Computed values

Q: What does r2SCAN+rVV10 give for a shorted capacitor of wurtzite AlN (0001) between Cr(110) electrodes (8 cation planes thick, bcc Cr strained to fit the film, abrupt single-domain model) (remark: not checked against measurements)?
A: The out-of-plane polarization in the film's middle as a share of the bulk's is 102 %.

Q: What does r2SCAN+rVV10 give for the reaction N-H* + PH2(tBu) → N-PH(tBu)* + H2 (PH2(tBu) = (tert-butyl)phosphine) on amorphous Si2N2O with 1.7 NH2, 3.4 OH and 3.4 NH per nm² (1.18 nm² cell) (remark: not checked against measurements; its edge-sharing tetrahedra may be unusually reactive; one patch of a glass that a learned potential made; the gaseous product is hardly bound there; the slab has a lower form)?
A: The reaction energy (from the separated reactants to the adsorbed products) is 0.03 eV.

Task: estimate the r2SCAN+rVV10 result for (In, P) co-doped anatase TiO2 (1 In_Ti + 1 P_Ti in 8 f.u.) (lowest arrangement found, stress-free, space group Cm, the ideal anatase cell's axes a ≤ b) (remark: not checked against measurements; includes local shifts around the defects).
Answer: mean polar displacement of Ti along a 0.000 Å, mean polar displacement of Ti along b 0.027 Å and mean polar displacement of Ti along c 0.024 Å

Q: What does transition-state theory on optB88-vdW//r2SCAN+rVV10 give for the reaction GeH4 → GeH3* + H* on amorphous Al2O3 surface bearing 7.2 OH groups per nm² (1.11 nm² cell, gas at 10 Pa) (remark: r2SCAN+rVV10 missed its lab check on sticking probabilities; includes a surface proton's move; one patch of a glass that a learned potential made; the slab has a lower form; with estimated vibrations)?
A: The log10 of the rate constant of the reaction from the adsorbed state in s⁻¹ (250 °C) is 0.4.

Q: What does LAK give for BaSi (Cmcm) (r2SCAN structure, axes c < a < b)?
A: The mean Fermi velocity is 4.65 ×10⁵ m/s.

Q: What does rev-vdW-DF2 give for the reaction Mo(cyclo[C(CHCH3)CHCHCHCH])* → Mo* + cyclo[C(CHCH3)CHCHCHCH]* on Mo(110) (remark: this method missed its lab check; the barrier may be far too high, as the path may not begin at the reactant's lowest pose)?
A: The activation barrier from the adsorbed reactant is 0.38 eV.

Q: What does BEEF-vdW on rescaled rev-vdW-DF2 geometries give for Ga_Si in NbSi2(10-12) (Si termination, depth 0.4 Å) (remark: the same calculation in rev-vdW-DF2 missed its lab check on pure metals)?
A: The substitution energy (Ga taken from gaseous GaH3 minus 3/2 H2, Si returned to solid Si) is -1.27 eV and the segregation energy (from the like site 4.1 Å deep, negative if this site is favored) is -0.53 eV.

Task: estimate the r2SCAN+rVV10//rev-vdW-DF2 result for scission of surface-bound CH2CO into surface-bound CH2 and CO on Rh(111) (remark: the same calculation in rev-vdW-DF2 missed its lab check; the slab's lower magnetic state isn't used).
Answer: activation barrier from the adsorbed reactant 0.55 eV and energy of the transition state relative to the gas-phase reactant -1.54 eV

Task: estimate the r2SCAN on HSE06 geometries result for a phosphorus self-interstitial in indium monophosphide (InP) (charge +2, spin 1/2, about C3v symmetry, nucleus: P with 3 P at 2.34 Å and 3 In at 2.91 Å, part of the defect and with the most spin) (remark: this charge is never the stable one; the isotropic part lacks core polarization).
Answer: isotropic ³¹P hyperfine coupling a 536 MHz and axial ³¹P hyperfine coupling b (A∥ = a + 2b) 177 MHz

Q: What does HSE06 hybrid DFT give for an O vacancy with added F near the interface of amorphous HfO2 on amorphous InGaZn4O7 (6.7 Å into the amorphous InGaZn4O7 from interface 1) (remark: one site in one model; a lower structure may be missing; not checked against measurements)?
A: The binding energy (positive if bound) relative to a free F atom (Fermi level at the VBM of amorphous InGaZn4O7) is 1.81 eV, the binding energy (positive if bound) relative to a free F atom (Fermi level at mid-gap of amorphous InGaZn4O7) is 3.05 eV and the binding energy (positive if bound) relative to a free F atom (Fermi level at the CBM of amorphous InGaZn4O7) is 4.28 eV.

Q: What does ωB97M-V/SMD//B3LYP-D4 give for H3O⁺-promoted hydrolysis of the Si–O bond in the Ti silicate model cluster Si(OH)3-OTi(OH)3 in water (3 further explicit waters, etchant at 1 mol/L, associative path) (remark: this method missed its lab check; the metal has fewer neighbors than in many solids, so may react far more easily than its film; the metal may hold too few waters; forms with a further bridge, which can be much lower, were left out)?
A: The gas-phase electronic part of the Gibbs energy barrier at 25 °C is -92.8 kJ/mol, the continuum solvation part of the Gibbs energy barrier at 25 °C is 73.3 kJ/mol, the zero-point part of the Gibbs energy barrier at 25 °C is 20.2 kJ/mol, the thermal enthalpy part of the Gibbs energy barrier at 25 °C is -8.5 kJ/mol and the entropic (-TΔS) part of the Gibbs energy barrier at 25 °C is 73.3 kJ/mol.

Task: estimate the harmonic transition-state theory on optB88-vdW//rev-vdW-DF2 result for the H-transfer step from adsorbed CH3N to the Cu(111) surface, CH3N* → CH2N* + H* (remark: the same calculation in rev-vdW-DF2 missed its lab check on barriers).
Answer: log10 of the forward rate constant in s⁻¹ (200 °C) 2.0, log10 of the forward rate constant in s⁻¹ (300 °C) 3.9, log10 of the forward rate constant in s⁻¹ (400 °C) 5.2 and log10 of the backward rate constant in s⁻¹ (300 °C, per site at unit coverages) 5.4